orthorhombic Al1 Cu1 W2 (No. 47) by r2SCAN+SOC => heat of formation 0.19 eV atom⁻¹
monoclinic Ca1 Cl4 Sn1 (No. 12) by r2SCAN (remark: doubtful: it includes the strain energy of another functional's geometry) => heat of formation -1.87 eV atom⁻¹
tetragonal Ir1 Pb1 Rh1 Ti1 (No. 119) by r2SCAN => heat of formation -0.41 eV atom⁻¹
orthorhombic ordered Hg0.75Zn0.25Te (No. 38) by PBEsol => heat of formation -0.20 eV atom⁻¹
cubic Ag1 Al1 In1 La1 (No. 216) by HSE06 (remark: doubtful: it includes the strain energy of another functional's geometry) => heat of formation -0.29 eV atom⁻¹
trigonal Bi2 O6 Sr1 (No. 162) by PBEsol => heat of formation -1.43 eV atom⁻¹
monoclinic Au2 Ga2 Se3 Te1 (No. 5) by HSE06 => heat of formation -0.39 eV atom⁻¹
cubic ordered LaIn0.5Ga0.5 (No. 225) by PBEsol => heat of formation -0.52 eV atom⁻¹
rhombohedral Ca3 S4 Sb2 Te2 (No. 166) by PET-MAD-S 1.6 (machine-learned potential) (remark: doubtful: it includes the strain energy of another functional's geometry) => heat of formation -1.41 eV atom⁻¹
rhombohedral ordered ZrW0.5Mo1.5 (No. 166) by PET-OMat-S (machine-learned potential) => heat of formation -0.13 eV atom⁻¹
orthorhombic Nb1 Ni5 (No. 65) by HSE06 => heat of formation -0.07 eV atom⁻¹
tetragonal Ir3 V2 (No. 139) by PBEsol => heat of formation -0.21 eV atom⁻¹